Within r2SCAN+U with independent particles and HSE06's gap, where absorption reaches 1 per μm, beta-manganese pyrovanadate (gap: HSE06, wavelength: 589, thickness: 500) is found to have an optical absorption edge taken at α = 1 μm⁻¹ of 2.25 eV.

Within r2SCAN+rVV10 with independent particles and HSE06's gap, where absorption reaches 1 per μm, CsOsTeO6 (space group P4122, No. 91) (gap: HSE06, wavelength: 589, thickness: 500) (remark: by direct transitions alone, 0.08 eV above the indirect gap) is found to have an optical absorption edge taken at α = 1 μm⁻¹ of 1.93 eV.